[DFT-r2SCAN] Ru2Al3 (I4/mmm), free-standing 0.87 nm thick (110) film, 4 atomic layers, 300 K, current along [1-1-1] (remark: not checked against measurements): G_ball/W = 5.13 G₀/nm, ballistic conductance per unit cross-sectional area = 0.457 ×10¹⁵ S/m², conductance per unit cross section relative to bulk in the ballistic limit = 1.40, conductivity ratio σ/σ_bulk assuming equal, constant relaxation times = 1.14
[RPBE on rescaled r²SCAN geometries] HfN (hafnium mononitride) (Fm-3m), free-standing 1.8 nm thick (100) film, 8 atomic layers thick, [001] transport direction, T = 300 K (remark: not checked against measurements): G_ball/W = 20.7 G₀/nm, ballistic conductance per unit cross-sectional area = 0.879 ×10¹⁵ S/m², conductance per unit cross section relative to bulk in the ballistic limit = 0.843, conductivity ratio σ/σ_bulk assuming equal, constant relaxation times = 0.753